Relaxed structures from a DFT study of the gas-phase silylation Ta(N(CH3)2)5 + SiH2Cl2 → Ta(N(CH3)2)4(SiHCl2) + HN(CH3)2

They can include metastable forms and fragments. Learned potentials proposed many of the starting structures.

A free molecule (8 C, 2 Cl, 25 H, 4 N, 1 Si and 1 Ta atoms, singlet), relaxed in ωB97X-D3(BJ):
41
pbc="F F F"
Ta 0.121 -0.057 -0.147
C 1.259 -1.294 2.381
H 0.194 -1.553 2.46
H 1.841 -2.231 2.462
H 1.527 -0.656 3.245
N 1.53 -0.617 1.125
C 2.937 -0.27 0.979
H 3.272 0.393 1.798
H 3.568 -1.178 1.001
H 3.109 0.244 0.023
C 1.29 2.376 -2.013
H 1.099 1.768 -2.904
H 2.351 2.691 -2.039
H 0.675 3.293 -2.101
N 0.982 1.663 -0.792
C 1.202 2.546 0.353
H 0.982 2.037 1.305
H 2.254 2.885 0.394
H 0.555 3.442 0.302
C -2.236 -2.008 -0.533
H -2.297 -2.564 -1.486
H -2.73 -1.038 -0.676
H -2.796 -2.582 0.23
N -0.853 -1.825 -0.116
C -0.203 -3.119 0.06
H -0.619 -3.633 0.948
H 0.879 -2.999 0.206
H -0.357 -3.774 -0.812
C -2.099 2.056 -0.095
H -3.109 1.812 -0.476
H -2.206 2.891 0.624
H -1.497 2.398 -0.947
N -1.487 0.897 0.532
C -2.243 0.44 1.683
H -1.782 -0.455 2.124
H -3.282 0.177 1.407
H -2.294 1.223 2.463
Cl 0.241 -2.684 -3.266
Si 0.331 -0.686 -2.693
H 1.356 -0.179 -3.643
Cl -1.463 0.171 -3.367

The products' complex (10 C, 2 Cl, 32 H, 5 N, 1 Si and 1 Ta atoms, singlet), relaxed in ωB97X-D3(BJ):
51
pbc="F F F"
Ta -0.251 0.032 0.042
C 2.654 -1.281 -1.134
H 3.336 -1.485 -1.977
H 2.197 -2.223 -0.81
H 3.236 -0.865 -0.301
N 1.602 -0.332 -1.522
C 2.2 0.857 -2.154
H 1.416 1.583 -2.4
H 2.736 0.583 -3.077
H 2.909 1.319 -1.457
C -0.66 3.054 -0.604
H -0.272 3.437 -1.567
H -0.729 3.915 0.089
H -1.675 2.679 -0.781
N 0.198 2.018 -0.051
C 1.468 2.603 0.35
H 2.169 1.83 0.689
H 1.94 3.168 -0.475
H 1.318 3.318 1.182
C -0.923 -2.744 0.905
H -1.915 -3.212 0.766
H -0.969 -2.117 1.806
H -0.199 -3.56 1.09
N -0.547 -1.958 -0.267
C -0.526 -2.813 -1.436
H -1.514 -3.274 -1.615
H 0.206 -3.637 -1.317
H -0.271 -2.259 -2.349
C 0.89 0.614 2.773
H 0.268 1.487 2.542
H 1.893 0.984 3.063
H 0.454 0.113 3.659
N 0.961 -0.301 1.643
C 1.787 -1.439 1.986
H 2.851 -1.156 2.117
H 1.456 -1.892 2.942
H 1.731 -2.216 1.216
C -3.197 -0.485 0.746
H -4.066 0.05 0.325
H -2.99 -1.337 0.093
H -3.48 -0.853 1.751
N -2.044 0.405 0.831
C -2.398 1.576 1.621
H -3.246 2.122 1.167
H -1.552 2.266 1.714
H -2.709 1.271 2.638
Cl -0.293 -0.221 -4.166
Si -1.43 0.327 -2.442
H 1.066 -0.777 -2.262
H -1.923 1.659 -2.901
Cl -3.162 -0.834 -2.681

An intermediate (10 C, 2 Cl, 32 H, 5 N, 1 Si and 1 Ta atoms, singlet), relaxed in ωB97X-D3(BJ):
51
pbc="F F F"
Ta -0.183 0.144 0.161
C -2.728 0.462 1.841
H -2.8 1.162 2.695
H -3.754 0.297 1.46
H -2.349 -0.497 2.214
N -1.864 1 0.804
C -2.456 2.195 0.222
H -3.434 1.96 -0.237
H -2.623 2.97 0.994
H -1.814 2.608 -0.563
C 2.218 0.585 2.045
H 2.555 1.146 1.168
H 2.992 -0.164 2.298
H 2.148 1.287 2.896
N 0.936 -0.058 1.797
C 0.467 -0.698 3.019
H -0.491 -1.204 2.859
H 1.196 -1.446 3.381
H 0.33 0.051 3.821
C 1.086 2.436 -1.706
H 2.106 2.861 -1.637
H 1.086 1.676 -2.499
H 0.416 3.249 -2.046
N 0.645 1.901 -0.434
C 0.659 2.955 0.576
H 0.266 2.591 1.536
H 1.684 3.334 0.746
H 0.037 3.814 0.263
C -2.292 -2.091 -0.11
H -2.227 -2.711 -1.024
H -2.889 -1.206 -0.356
H -2.829 -2.676 0.66
N -0.968 -1.713 0.37
C -0.271 -2.894 0.853
H -0.784 -3.309 1.742
H 0.762 -2.656 1.139
H -0.247 -3.696 0.094
C 1.216 -2.152 -1.799
H 0.159 -2.358 -1.996
H 1.786 -2.338 -2.723
H 1.583 -2.819 -1.01
N 1.383 -0.747 -1.375
C 2.797 -0.48 -1.066
H 3.087 -1.037 -0.164
H 2.941 0.591 -0.885
H 3.444 -0.793 -1.903
Cl -1.456 0.227 -2.208
Si -0.28 -0.167 -4.15
H 1.169 -0.219 -2.232
H -1.259 0.685 -4.922
Cl -1.157 -2.059 -4.61
